First-principles data

According to r2SCAN shifted to the HSE06 gap, Cu2Ge(PO4)2(OH)2·4H2O (P21/c) has a refractive index at 589 nm (along b) of 1.56, a refractive index at 589 nm (at 6° from c) of 1.59 and a refractive index at 589 nm (nearly perpendicular to the bc plane) of 1.60.
According to r2SCAN+rVV10, CrFeCs₂S₄ (Fddd) has a field gradient Vzz (Cr) of 2.88 ×10²¹ V/m², a field gradient's asymmetry (Cr) of 0.21, a quadrupole coupling size (Cr) of 10.4 MHz, a highest NQR line (Cr) of 5.25 MHz, a field gradient Vzz (S) of -2.72 ×10²¹ V/m² and a field gradient's asymmetry (S) of 0.87.
According to HSE06 hybrid DFT, SrPtN (P42/mmc) has a calculated band gap of 0.00 eV.
At the r2SCAN+rVV10 level, EuBa₂I₆ (P6̄2m) shows a formation energy of -2.02 eV/atom.
At the r2SCAN+rVV10 level, C₁₂H₁₅Br₃ (P1̄) shows a volume of 10.4 Å³/atom.
According to r2SCAN+U, Sr₂MnB₂O₆ (C2/m) has a quadrupole coupling size (Mn) of 24.8 MHz, a highest NQR line (Mn) of 6.57 MHz, a field gradient Vzz (B) of 2.65 ×10²¹ V/m², a field gradient's asymmetry (B) of 0.07, a quadrupole coupling size (B) of 2.61 MHz and a highest NQR line (B) of 1.30 MHz.
At the r2SCAN+rVV10 level, U₃YK₄S₈ (R3̄m) shows a site moments (Y) of 0.04 μB and a site moments (U) of 2.54 μB.
According to r2SCAN meta-GGA, Ga₇Ni₂Y₂Ge (I4mm) has a unscreened plasma energy of free electrons of 4.51 eV, a least unscreened plasma energy over polarisations of 2.19 eV, a lowest plasmon of 14.83 eV, a sunlight absorbed by an opaque piece of 37 %, a daylight through a 10 nm film of 16 % and a width of hyperbolic range of 0.00 eV.
According to r2SCAN meta-GGA, švenekite (calcium dihydrogen arsenate) has an electron effective mass of 0.52 m_e.
At the r2SCAN meta-GGA level, SrLaZn4 (Imm2) shows a quadrupole coupling size (La) of 30.6 MHz and a highest NQR line (La) of 5.95 MHz.
According to r2SCAN meta-GGA, ZnAgScLa (F4̄3m) has an absorption of a small sphere in water (400 to 700 nm) of 21 μm²/μm³ and an absorption of a small sphere in water (700 to 1350 nm) of 6.6 μm²/μm³.
At the r2SCAN meta-GGA level, Ga₄Pt₅Sr₂ (Fmmm) shows a formation energy of -0.92 eV/atom.
At the r2SCAN meta-GGA level, MgRuGe2 (Cmcm) shows a wavelength (dip in reflectance) of 470 nm and a reflectance (dip in reflectance) of 46 %.
At the r2SCAN meta-GGA level, Sn₃In₃La₂ (Pmmm) shows an electrons per atom (filled shells, In 5p) of 1.8, a band centre from the Fermi level (filled shells, In 5p) of -2.82 eV, an electrons per atom (filled shells, Sn 5s) of 1.4, a band centre from the Fermi level (filled shells, Sn 5s) of -6.98 eV, an electrons per atom (filled shells, Sn 5p) of 2.4 and a band centre from the Fermi level (filled shells, Sn 5p) of -2.49 eV.
At the r2SCAN meta-GGA level, Nb3W4Mo4 (C2/m) shows a width of hyperbolic range of 0.00 eV and a mean interband ε2 from 800 to 2500 nm of 35.
According to r2SCAN+rVV10, C₁₅H₁₃KN₂OS₂ (P1̄) has a formation energy of -0.13 eV/atom.